crystal  space group  case  lab value  functional  remark  workfunction [eV]
MnP-type NiSi(001)  -  film 5.5 angstroms in thickness  NiSi (Pnma): work function = 4.82 eV  revPBE  -  4.16
Zn2Cu5(001)  C2/m  film 17.5 angstroms in thickness  -  PBEsol  -  4.57
C40 TaSi2(0001)  -  film 4.4 angstroms in thickness  TaSi2 (P6222): work function = 4.71 eV (298 K)  PBE  -  4.35
TaC  -  (001) slab, ca. 9 Å thick, outermost tantalum exchanged for hafnium  -  PBEsol  -  3.42
TiSi2  -  (001) film, about 9 Å thick  -  PBEsol  -  3.52
ZrSi2(001)  Fddd  film 6.7 angstroms in thickness  ZrSi2 (Cmcm): work function = 3.95 eV  PBEsol  -  3.57
Mn3Ir  P63/mmc  (0001) surface, 8.1 Å film  -  PBE  doubtful  4.98
PdPtTe4(010)  C2/m  film 4.0 angstroms in thickness  -  PBEsol  -  4.24
HfTa2ZrNbC5  Imm2  (010) surface, 6.8 Å film  -  r2SCAN  -  3.41
Ti2TaC3(010)  Immm  film 8.8 angstroms in thickness  -  PBEsol  -  4.06
Mo2NbTi(010)  Imm2  film 4.4 angstroms in thickness  -  LDA  -  4.23
SnHfS2Se2  P2/m  2D sheet, N = 2 layers  -  LDA  -  6.27
ZrTe2  P-3m1  sheet, 4 layers  -  PBE+D3(BJ)  -  4.88
Sn4Pd(001)  Ccce  film 9.6 angstroms in thickness  -  r2SCAN  -  4.51
KNiS2  C2/c  (001) surface, 5.1 Å film  -  AM05  -  4.40
W2Ti(001)  Fmmm  film 20.0 angstroms in thickness  -  LDA  -  5.28
Hf5CN4  I4/m  (110) surface, 5.1 Å film  -  PBE  -  2.75
Ta3CN2  Amm2  (010) surface, 4.6 Å film  -  PBEsol  -  4.37
Au(111)  -  film 7.2 angstroms in thickness  work function = 5.26 eV (fcc, single crystal, (111) face)  r2SCAN  -  5.23
ReMo3S8  Cm  2D sheet, 1 monolayer  -  optB86b-vdW  -  4.53
B2 FeCo(110)  -  film 6.0 angstroms in thickness  -  PBEsol  -  4.05
Ni3Sn4  C2/m  (110) surface, 7.8 Å film  -  LDA  -  4.68
Sn3Y(111)  Pm-3m  film 5.3 angstroms in thickness  -  LDA  -  4.13
C11b NbSi2  I4/mmm  (100) surface, 6.6 Å film  NbSi2 (P6222): work function = 4.2 eV  PBE  -  4.34